According to vdW-DF-cx, a P-on-S substitution (PS) (site 3 of 3) in trigonal Hf2S3Se (space group #156) (1 in 12) (remark: doubtful: it includes the strain energy of another functional's geometry) has a substitution energy of 2.59 eV.
At the PBEsol level, a Sn-on-Ga substitution (SnGa) (site 2 of 2) in trigonal AlGaN2 (space group #156) (1 in 8) shows a substitution energy of 3.35 eV.
At the PBEsol level, a Pb-on-In substitution (PbIn) in monoclinic Ga2InSc3N6 (space group #8) (1 in 4) shows a substitution energy of 2.72 eV.
According to LDA, a Cd-on-In substitution (CdIn) (next to 1 S and 3 Te) in monoclinic In2Te2S (space group #8) (1 in 12) (remark: doubtful: it includes the strain energy of another functional's geometry) has a substitution energy of -0.03 eV.
According to PBE+D3(BJ), a P-on-Se substitution (PSe) (site 4 of 4) in trigonal ZrHfSe4 (space group #164) (1 in 24) has a substitution energy of 1.81 eV.
According to r²SCAN, Sb substituting for Sn (site 1 of 2) in a sheet of TaSn3Se8 (1 in 6) has a substitution energy of 0.15 eV.
According to LAK, Si substituting for N (next to 1 B) in Ca3BN3 (space group P4/mmm) (1 in 12) (remark: doubtful: it includes the strain energy of another functional's geometry) has a substitution energy of 5.13 eV.
According to PET-MAD-S 1.6 (machine-learned potential), Ge substituting for As (site 1 of 4) in NbMo3As4 (space group Pm) (under -1% of biaxial strain in the (001) plane (on the ordered crystal's own axes), 1 in 16) has a substitution energy of 0.54 eV.